| Compound | Space group | System | Method | Remark | Result |
|---|---|---|---|---|---|
| In2Ga5As7 | R3m | - | HSE06 | - | volume 24.5 Å³/atom |
| BaSc2S2Se2 | Cccm | - | r2SCAN | - | hole mass (harmonic mean over directions) 1.523 m_e |
| SeS | P1 | -1.5% isotropic strain within the (010) plane | HSE06+D3 | without LO-TO splitting | top optical phonon 483 cm-1 |
| B4NAs2Sb | I-42m | 0.5 GPa | PBEsol | without LO-TO splitting | top optical phonon 845 cm-1 |
| TiMo7 | Cmmm | - | r²SCAN+D3(BJ)-ATM | - | volume 15.5 Å³/atom |
| AlGaSb2O8 | P2 | +1% biaxial strain in the (001) plane, other dimensions held | DD-r²SCANH | - | calculated smallest direct gap 4.684 eV |
| Ge2Si | P-3m1 | -1.5% isotropic strain within the (0001) plane | Tersoff (force field) | - | volume 21.2 Å³/atom |
| Ba2Sr3Pd | Immm | -2.4% biaxial strain in the (001) plane, other dimensions held | r2SCAN | - | lowest optical phonon at the zone centre (negative if imaginary) 29.60 cm⁻¹ |
| Al4C2SSe | I-4 | - | PET-OMAD-S (machine-learned potential) | - | elastic constant C44 89.47 GPa; Poisson's ratio (Hill average) 0.257; longitudinal speed of sound in a polycrystal 7.774 km/s; transverse speed of sound in a polycrystal 4.445 km/s; elastic Debye temperature 586.0 K |
| Hf2LiIn | P4/mmm | - | PBEsol | - | phonon-limited resistivity at 300 K 33.0 μΩ cm |
| Ba2HFI2 | P-4m2 | - | LDA | - | mean electronic relative permittivity 4.223; long-wavelength refractive index (mean over directions) 2.055; birefringence (extraordinary less ordinary index) -0.007 |
| Sr2Ca2Bi2S | I4/mmm | uniaxially strained by -1.5% along [001] | r2SCAN | without LO-TO splitting | top optical phonon 388 cm-1 |
| WNbRuNi | Pmmm | - | PBEsol | - | phonon-limited resistivity at 300 K 12.6 μΩ cm |
| VNi8 | I4/mmm | - | r2SCAN | - | density 9.030 g/cm³; mean distance to the nearest neighbour 2.457 Å; lattice constant a 7.412 Å; lattice constant c 3.484 Å; mean distance from the V site to its 12 nearest neighbours 2.459 Å |
| BeTe | Fm-3m | - | PBEsol+D3(BJ)+SOC | - | density of states within about 0.2 eV of the Fermi level 0.392 states/eV per atom; mean Fermi velocity 5.806 10⁵ m/s |
| Hf2GeS4Se2 | Cm | uniaxially strained by -0.5% along [010] | r²SCAN+rVV10 | - | calculated band gap 0.52 eV |